Compound, Space group, System, Functional, Remark, Result, observed
Al3NiPt(11-20) slab, P3m1, 8.2 Å thin film, DFT-LDA, doubtful: it includes the strain energy of another functional's geometry, surface energy 1.78 J/m2, -
BaSrCa8, P4/m, -, DFT (PBEsol), -, lattice constant a 8.772 Å; lattice constant c 5.621 Å; density 2.094 g/cm³; mean distance to the nearest neighbour 3.861 Å; shortest distance between two atoms 3.838 Å, -
Pd6TeSe5, R32, -, DFT (PBE), -, density of states within about 0.4 eV of the Fermi level 0.543 states/eV per atom, -
LaScGe, I4/mmm, -, DFT (r2SCAN), -, calculated band gap 0.00 eV, -
ZnMg2CdSe4, P-42m, -, DFT (PBE), -, mean electronic relative permittivity 5.864; long-wavelength refractive index (mean over directions) 2.421, -
Si3CGe2, P3m1, "neutral C vacancy (4-fold site), 36-atom cell, from the pure elements", PW91, doubtful: it includes the strain energy of another functional's geometry, defect formation energy -1.81 eV, -
MnSnCl6, R3, "sheet, 1 layer", rev-vdW-DF2, -, electron affinity 5.40 eV, -
fcc nickel(111) slab, -, 6.0 Å thin film, DFT (PBEsol), -, work function 5.19 eV, "work function 5.22 eV (fcc, single crystal, (111) face, thermionic emission)"
SnIrO4, I41md, -, DFT (PBEsol), -, energy of formation -1.26 eV/atom, -
orthorhombic nickel monogermanide(010) slab, Pnma, 3.5 Å thin film, PBE+rVV10L, -, work function 4.89 eV, -
germanium(IV) selenide (GeSe2), Ibam, -, PBE+D3(BJ), -, volume 28.2 Å³/atom, -
InAl5Sc2O12, R3, -, DFT (PBEsol), -, hole mass (harmonic mean over directions) 2.563 m_e; energy of mixing from ScIn3O6 and ScAl3O6 in the R3 structure 19.23 meV/atom, -
Zn3MgTe4, P-43m, -, DFT (PBE), doubtful, static permittivity 11.1, -
SiSn, P3m1, "As on the Sn site (AsSn) (site 4 of 6), site fraction 1/18", r2SCAN+D3(BJ), doubtful: it includes the strain energy of another functional's geometry, substitution energy 0.47 eV, -
ReLi2Cl6, R-3, -, MACE-MPA-0+D3(BJ) (machine-learned potential), -, volume 22.1 Å³/atom, -
GeSi2, C2/m, "neutral Ge antisite on the Si site (GeSi) (next to 2 Ge and 2 Si), in-plane biaxial strain of -3%, (001) orientation (pseudocubic {311}), 36-atom simulation cell", DFT (PBEsol), -, mean outward shift of the defect site's first shell of neighbours 0.038 Å; largest shift of a host atom 0.044 Å, -
MoWSn2S8, Pmm2, "Al on the Sn site (AlSn) (site 1 of 2), site fraction 1/4", rVV10, -, density of states within about 0.4 eV of the Fermi level 0.379 states/eV per atom, -
CoTh2N3(100) slab, Immm, 3.5 Å thin film, DFT (r2SCAN), -, calculated band gap 0.00 eV, -
Bi2AlGa, P3m1, -, optB88-vdW, without LO-TO splitting, top optical phonon 272 cm-1, -
VTiCN(110) slab, P4/mmm, 8.3 Å thin film, PET-MAD-S 1.6 (machine-learned potential), -, surface energy 1.35 J/m2, -
InB3N4, P-43m, -, DFT (PBEsol), -, energy of mixing from BN and InN in the F-43m structure 700.7 meV/atom, -
SnSiGe2, R3m, "neutral Ge vacancy (VGe) (next to 3 Si and 1 Sn), supercell size: 28 atoms, reference: pure elements", DFT (PBEsol), -, defect formation energy 1.41 eV, -
dinickel boride (Ni2B), I4/mcm, "(100) facet, 4.9 Å thin film", DFT (r2SCAN), -, density of states within about 0.2 eV of the Fermi level 0.578 states/eV per atom, -
B1 magnesium monoxide(001) slab, -, 6.4 Å thin film, PBE+D3, -, ionization energy 5.24 eV, MgO (Fm-3m): ionisation energy 6.7 eV (MIES)